DFT results

We ran r2SCAN molecular dynamics on the recoil ejection of HfF4 from the surface of rearranged form of amorphous HfO2 with F, then modified (O replaced by 2 F: 2.5 per nm²) (kick along the outward normal to the group HfF4 as a whole with ligands that it shared with its neighbours, which has 1 Hf-F, 1 Hf-O and 3 F-Hf bonds to the surface and whose Hf lies 1.86 Å below the highest atom, 1.19 nm² cell at 0 K, one trajectory after a recoil of 9.157 eV) (remark: may be off, as the trajectory didn't conserve energy well; a learned potential made the glass) and found that its magnetic moment within the HfF4's atomic spheres (at 20.04 fs) is 0.00 μB, its magnetic moment within the HfF4's atomic spheres (at 44.04 fs) is 0.00 μB, its magnetic moment within the HfF4's atomic spheres (at 74.04 fs) is 0.00 μB, its magnetic moment within the HfF4's atomic spheres (at 116.04 fs) is 0.00 μB, its magnetic moment within the HfF4's atomic spheres (at 167.04 fs) is 0.00 μB and its magnetic moment within the HfF4's atomic spheres (at 224.04 fs) is 0.00 μB.